Calculated properties

compound	space group	functional	remark	result	measured
Cr2VF6	P21/c, No. 14	r2SCAN+U	-	highest magnetic moment on any atom 3.13 μ_B; saturation magnetic polarisation Js 1.12 T; energy gain of the FM state over the most stable alternative spin configuration 2 meV per magnetic atom	-
Li2VO2F	P-3m1, No. 164	r2SCAN+U	-	highest magnetic moment on any atom 1.47 μ_B; saturation magnetic polarisation Js 0.00 T	-
Na3Mn2Sn2	P6/mmm, No. 191	r2SCAN	-	highest magnetic moment on any atom 4.34 μ_B; saturation magnetic polarisation Js 0.38 T; absolute value of the spin polarization at EF 98 %; energy gain of the FM state over the most stable alternative spin configuration 5 meV per magnetic atom	-
Ba8PdTe5O24	P21/m, No. 11	r2SCAN	the magnetic order is undecided	highest magnetic moment on any atom 1.19 μ_B; saturation magnetic polarisation Js 0.00 T; energy gain of the FM state over the most stable alternative spin configuration -79 meV per magnetic atom	-
Cs2CoO3	C2/m, No. 12	r2SCAN+U	-	highest magnetic moment on any atom 2.84 μ_B; saturation magnetic polarisation Js 0.00 T	-
Cs2RuAsH6	P-3m1, No. 164	r2SCAN	-	highest magnetic moment on any atom 0.34 μ_B; saturation magnetic polarisation Js 0.00 T; absolute value of the spin polarization at EF 0.0 %; energy gain of the FM state over the most stable alternative spin configuration -6 meV per magnetic atom	-
MgCo2Ni2Ga3	P4/mmm, No. 123	r2SCAN	-	highest magnetic moment on any atom 0.64 μ_B; saturation magnetic polarisation Js 0.00 T; absolute value of the spin polarization at EF 0.0 %; energy gain of the FM state over the most stable alternative spin configuration -21 meV per magnetic atom	-
Li3V7O10	P1, No. 1	r2SCAN+U	-	highest magnetic moment on any atom 2.03 μ_B; saturation magnetic polarisation Js 0.13 T; energy gain of the FM state over the most stable alternative spin configuration -187.6 meV per magnetic atom	-
Co2B2O5	P-1, No. 2	r2SCAN+U+rVV10	-	highest magnetic moment on any atom 2.61 μ_B; saturation magnetic polarisation Js 0.00 T; energy gain of the FM state over the most stable alternative spin configuration -4 meV per magnetic atom	-
Cu2CrCl5	Cm, No. 8	PBE	-	highest magnetic moment on any atom 2.81 μ_B; saturation magnetic polarisation Js 0.20 T; energy gain of the FM state over the most stable alternative spin configuration 2 meV per magnetic atom	-
CsTiBr4	Cmcm, No. 63	r2SCAN+U+rVV10	-	highest magnetic moment on any atom 0.88 μ_B; saturation magnetic polarisation Js 0.00 T; energy gain of the FM state over the most stable alternative spin configuration -10 meV per magnetic atom	-
ReF3	Pm-3m	r2SCAN+rVV10	-	highest magnetic moment on any atom 1.03 μ_B; saturation magnetic polarisation Js 0.36 T; absolute value of the spin polarization at EF 100 %; energy gain of the FM state over the most stable alternative spin configuration 27 meV per magnetic atom	-
MnS3	Im-3, No. 204	PBE	-	highest magnetic moment on any atom 0.50 μ_B; saturation magnetic polarisation Js 0.09 T; absolute value of the spin polarization at EF 66 %; energy gain of the FM state over the most stable alternative spin configuration 17 meV per magnetic atom	-
Mg2MnO3	P-3m1	r2SCAN+U	-	highest magnetic moment on any atom 4.23 μ_B; saturation magnetic polarisation Js 0.00 T; energy gain of the FM state over the most stable alternative spin configuration -49 meV per magnetic atom	-
Ca2Fe3O8	C2/m	r2SCAN	-	highest magnetic moment on any atom 3.02 μ_B; saturation magnetic polarisation Js 0.00 T; energy gain of the FM state over the most stable alternative spin configuration -117 meV per magnetic atom	-
Fe2O3	P-31c, No. 163	r2SCAN+U	-	highest magnetic moment on any atom 3.99 μ_B; saturation magnetic polarisation Js 0.00 T; energy gain of the FM state over the most stable alternative spin configuration -256 meV per magnetic atom	Fe2O3 (maghemite): saturation magnetisation 0.54 T; Fe2O3 (α, R-3c): ordered moment 4.9 μB (for Fe)
Cs2NaGdCl6	Fm-3m, No. 225	r2SCAN+rVV10	the magnetic order is undecided	highest magnetic moment on any atom 6.94 μ_B; saturation magnetic polarisation Js 0.27 T; energy gain of the FM state over the most stable alternative spin configuration 0.0 meV per magnetic atom	-
CaMn4O8	Cm, No. 8	r2SCAN+U	-	highest magnetic moment on any atom 4.15 μ_B; saturation magnetic polarisation Js 1.13 T	-
FeMoO4Cl	P4/nmm, No. 129	r2SCAN	-	highest magnetic moment on any atom 3.81 μ_B; saturation magnetic polarisation Js 0.00 T; energy gain of the FM state over the most stable alternative spin configuration -27 meV per magnetic atom	-
TlMnO(OH)3	P-1, No. 2	r2SCAN+U+rVV10	-	highest magnetic moment on any atom 2.59 μ_B; saturation magnetic polarisation Js 0.00 T; energy gain of the FM state over the most stable alternative spin configuration -1 meV per magnetic atom	-
EuRhSn2	Cmcm, No. 63	r2SCAN	-	highest magnetic moment on any atom 6.79 μ_B; saturation magnetic polarisation Js 0.87 T; absolute value of the spin polarization at EF 32 %; energy gain of the FM state over the most stable alternative spin configuration 2 meV per magnetic atom	-
calcite-type TiBO3	R-3c, No. 167	PBE	-	highest magnetic moment on any atom 0.74 μ_B; saturation magnetic polarisation Js 0.24 T; absolute value of the spin polarization at EF 100 %; energy gain of the FM state over the most stable alternative spin configuration 33 meV per magnetic atom	-
Fe(OH)F	Pnma, No. 62	r2SCAN+U	-	highest magnetic moment on any atom 3.48 μ_B; saturation magnetic polarisation Js 0.00 T; energy gain of the FM state over the most stable alternative spin configuration -8 meV per magnetic atom	-
Ra2PdTeO6	Fm-3m, No. 225	r2SCAN	-	highest magnetic moment on any atom 1.18 μ_B; saturation magnetic polarisation Js 0.00 T; energy gain of the FM state over the most stable alternative spin configuration -161 meV per magnetic atom	-
ReCo	Pmma, No. 51	r2SCAN	-	highest magnetic moment on any atom 1.04 μ_B; saturation magnetic polarisation Js 0.00 T; absolute value of the spin polarization at EF 0.0 %; energy gain of the FM state over the most stable alternative spin configuration -36 meV per magnetic atom	-
BaNiS2	P4/nmm, No. 129	r2SCAN	-	highest magnetic moment on any atom 1.09 μ_B; saturation magnetic polarisation Js 0.00 T; absolute value of the spin polarization at EF 0.0 %; energy gain of the FM state over the most stable alternative spin configuration -48 meV per magnetic atom	-
Cr2S2Cl	Pnma, No. 62	r2SCAN	-	highest magnetic moment on any atom 3.27 μ_B; saturation magnetic polarisation Js 0.87 T; absolute value of the spin polarization at EF 100 %; energy gain of the FM state over the most stable alternative spin configuration 7 meV per magnetic atom	-
CaCu5-type GdFe5	P6/mmm, No. 191	r2SCAN	-	highest magnetic moment on any atom 7.41 μ_B; saturation magnetic polarisation Js 0.65 T; absolute value of the spin polarization at EF 62 %; energy gain of the FM state over the most stable alternative spin configuration -92.2 meV per magnetic atom	saturation magnetisation 0.691 T (CaCu5 type, 0 K)
Li5Ni2NbO8	P2, No. 3	r2SCAN	-	highest magnetic moment on any atom 1.61 μ_B; saturation magnetic polarisation Js 0.00 T; energy gain of the FM state over the most stable alternative spin configuration -4 meV per magnetic atom	-
Na3TiCl6	P21/c, No. 14	PBE	-	highest magnetic moment on any atom 0.80 μ_B; saturation magnetic polarisation Js 0.05 T; energy gain of the FM state over the most stable alternative spin configuration 0.0 meV per magnetic atom	-
Ba3N2	P-3m1, No. 164	r2SCAN	the magnetic order is undecided	highest magnetic moment on any atom 0.14 μ_B; saturation magnetic polarisation Js 0.02 T; absolute value of the spin polarization at EF 60 %; energy gain of the FM state over the most stable alternative spin configuration 2.5 meV per magnetic atom	-
Sr2Au(PO4)2	C2/m, No. 12	r2SCAN	-	highest magnetic moment on any atom 0.48 μ_B; saturation magnetic polarisation Js 0.00 T; energy gain of the FM state over the most stable alternative spin configuration -47 meV per magnetic atom	-